First-principles data

| Compound | Space group | Theory | Mixing enthalpy with respect to C2/m K$_2$OsO$_2$F$_4$ and C2/m Rb$_2$OsO$_2$F$_4$ [meV atom⁻¹] |
|---|---|---|---|
| RbKOsO$_2$F$_4$ | Cm | hybrid DFT (HSE06) | 3.178 |